DFT results

crystal & space group & method & refractive index at 589 nm (across c) & refractive index at 589 nm (along c) \\
\hline
magnesium imide & P6/m & r2SCAN shifted to the HSE06 gap & 1.74 & 1.77 \\